Calculated properties

formula, case, method, remark, spin-up minus spin-down s-electron count in the atomic PAW sphere [electrons]
amorphous InGaZnO4 of low density (4.75 g/cm³), "H atom (neighbours Zn at 1.68 Å (which has 3 O), Ga at 1.95 Å (4 O); nearest O at 2.62 and 2.69 Å) at interstitial H (charge 0; as H on metal; nearest metals Zn at 1.7 Å, Ga at 2.0 Å, Zn at 3.3 Å, Zn at 3.7 Å and In at 3.7 Å)", DFT-r2SCAN, a learned potential made the glass; the structure isn't a minimum in HSE06; this form is never the stable one in HSE06, 0.132